Calculated properties

[r2SCAN+rVV10] monolayer SnSe in the SnS structure, at +2% strain along the armchair axis with the other axis held, uniform polarization reversal at fixed lattice, at the transition state (remark: not checked against measurements): length of the shortest Sn–Se bond at the 5-coordinated Sn site = 2.67 Å, largest Sn-Se separation within the 5-atom coordination shell of Sn = 3.36 Å